compound; symmetry; system; theory; remark; result
amorphous InGaZnO4 quenched at 270 K/ps; -; "O atom (of a hydroxyl; neighbours Ga at 2.01 Å (which has 4 O), Zn at 2.09 Å (5 O), In at 2.23 Å (5 O); H at 0.975 Å; 0.98 Å from the defect) at an O vacancy holding two H (charge +2; as one H on metal and a hydroxyl; the missing O was bonded to 2 In, 1 Ga and 1 Zn; nearest metals Ga at 1.7 Å, Zn at 2.2 Å, In at 2.3 Å, In at 2.3 Å and In at 3.7 Å)"; r2SCAN; "such values missed their lab check; a learned potential made the glass"; "¹⁷O QCC (C_Q) -5.82 MHz; asymmetry parameter η of the electric field gradient tensor 0.47"
wurtzite Al0.67Sc0.33N(0001) capacitor with short-circuited Pt(111) electrodes; -; 8 cation planes thick, ordered alloy with zigzag chains of the rarer cation, fcc Pt strained to fit the film, abrupt single-domain model, with Mg in place of all the outermost cations at its top interface, polarized toward the top interface, polarity named as it started, at the interface that the polarization points away from; r²SCAN+rVV10; "not checked against measurements; the film didn't stay uniform, so its phase and any polarization are only the starting ones"; "N_contacts/A for N(film)–Pt(electrode) 10.9 per nm²; min. contact length (film N to electrode Pt) 2.09 Å; interatomic distance averaged over N(film)···Pt(electrode) contacts 2.12 Å; N_contacts/A for Sc(film)–Pt(electrode) 14.5 per nm²; min. contact length (film Sc to electrode Pt) 2.65 Å; interatomic distance averaged over Sc(film)···Pt(electrode) contacts 3.30 Å"
β-Si3N4; P63/m; bismuth atom occupying a silicon lattice site (Bi_Si), spin magnetic moments of 1 and 0 μB in charge states 0 and -1, respectively, metastable in charge state 0; HISS; "it has rearranged away from the named sites; one charge is never the lowest (negative U)"; "mass-weighted atomic displacement between the relaxed 0 and -1 charge states 1.14 amu^½ Å; largest shift in atomic position between the relaxed 0 and -1 charge states 0.11 Å"
antimony-doped ZrO2 in the polar Pca2_1 phase, Sb on 6.25% of cation sites with compensating V_O on 1.56% of O sites; -; relaxed lattice parameters and positions (zero stress), one Zr30Sb2O63 SQS, no configurational averaging; LDA; not checked against measurements; "a lattice parameter 5.236 Å; b lattice parameter 5.025 Å; unit-cell dimension along the c axis 5.049 Å"
pristine Ru(0001) slab; -; "band of the C-H stretch of CH3 bonded to N (the 2nd highest in wavenumber of 5 such; 4 modes per cell) at the reacting site after the step Hf(NMe2)4 → Hf(NMe2)3* + NMe2*, computational cell 1.0 nm² in area"; rev-vdW-DF2; "not checked against measurements; the product may have lower forms"; infrared intensity per cell for polarization perpendicular to the surface 95 km/mol
Σ31 (7-32)[11-2] symmetric tilt grain boundary in bcc Nb; -; -; RPBE; the same calculation in r2SCAN missed its lab check; grain boundary energy 1.011 J/m²
Ni(111) with adsorbed SiH(CH3)2; -; -; optB88-vdW//rev-vdW-DF2; the same calculation in rev-vdW-DF2 missed its lab check; formation energy relative to CH4(g), SiH4(g) and H2(g) -1.01 eV
the bcc W(110) / 4 atomic planes of hcp Ti(0001) / bcc W(110) junction; -; listed from the bottom up, matched at 15:14:15 surface cells, strained by up to 1.3%, close-packed rows parallel; LAK + Landauer transport; "the same calculation in r2SCAN missed its lab check on sharp joins of pure metals; an idealized interface"; "RA 4.20 fΩ m²; mean electron reflectivity 74.9 %; G/A (Landauer) 0.1784 ×10¹⁵ S/m²"
amorphous phase of In-Ga-Zn-O with 1:1:4 cation stoichiometry; -; "O atom (bonded to 1 In, 1 Ga and 1 Zn; 3.32 Å from the defect) at interstitial H (charge -1; as H on metal; nearest metals Ga at 1.6 Å, Zn at 2.6 Å, Zn at 2.9 Å, Zn at 3.0 Å and Zn at 3.0 Å)"; r2SCAN; "not checked against measurements; a learned potential made the glass; usually not the lowest form at this charge; without the cell's charged background, about 0.2 eV higher per unit of positive charge; with the core hole its sign may differ"; "initial-state O 1s core-level binding energy shift relative to the O average in the defect-free film -0.16 eV; O 1s binding energy shift without final-state effects, relative to the same atom in the absence of the defect 0.05 eV"
fluorinated m-ZrO2(-111) with 18.0 F/nm²; -; reaction Zr* + 4 F* + 4 Hacac(g) → Zr vacancy + Zr(acac)4(g) + 4 HF(g) at a top Zr atom (originally bonded to already come out onto the surface, 6.4 Å from its site, and has 6 F), with surface reconstruction, 1.33 nm² surface cell; r²SCAN+rVV10; "this method missed its lab check on which materials etch; the surface has many rebuilt forms, and lower ones may exist; the surface is metastable, as it has a lower form"; overall reaction energy per atom removed 2.60 eV
one lithium atom on an unsupported 1H-WS2 monolayer with two neighbouring columns of sulfur removed; -; -; RPBE on r²SCAN+rVV10 geometries; the same calculation in r2SCAN+rVV10 missed its lab check; "depth of the deepest binding site below the free-atom energy (positive if bound) 2.33 eV; most favorable site energy, adatom on the perfect sheet as reference -1.39 eV"
TiSi2; Fddd; free-standing [001] nanowire (d = 1 nm), bulk lattice parameters ordered a < b < c, periodic unit Ti16Si32 with 48 atoms; r2SCAN; "partly reconstructed from the ideal cut; magnetic here, unlike the bulk, perhaps spuriously; functionals differ widely on its moments"; Fermi-level DOS per atom 0.393 states/(eV atom)
bare Mo(110); -; "O atom (in CH3OS; bonded to S, and to Mo of the surface) of reacted MeSO3H (split into CH3OS (on Mo), O (on Mo) and OH (on Mo)), coverage 0.89 per nm²"; r²SCAN ΔSCF on r²SCAN+rVV10 geometries; "not checked against measurements; other products may be lower"; "core-level O 1s binding-energy shift (relative to O bonded to S in gaseous MeSO3H, after adding the adsorbate-free surface's work function) -3.24 eV; initial-state part of the O 1s shift (relative to O bonded to S in gaseous MeSO3H, after adding the adsorbate-free surface's work function) 0.86 eV; final-state (screening) part of the O 1s shift (relative to O bonded to S in gaseous MeSO3H, after adding the adsorbate-free surface's work function) -4.10 eV"
gaseous GeCl3I; -; name: trichloroiodogermane; ωB97X-D3(BJ); -; "zero-point energy 0.143 eV; ω_min (harmonic) 101 cm^-1; highest harmonic frequency 469 cm^-1"
SiH2SiH2(a) → 2 SiH2(a) over the Co/Si-terminated CoSi(100) facet; -; -; RPBE//rev-vdW-DF2; not checked against measurements; ΔE of reaction with adsorbates at infinite separation 0.32 eV
MeOH adsorbed on hydroxylated monoclinic HfO2(-111), with 2.3 terminal OH, 2.3 bridging OH and 2.3 H2O per nm²; -; coverage 0.76 per nm², intact; ωB97M-V//r²SCAN+rVV10; not checked against measurements; ΔE_ads (negative means binding) -1.19 eV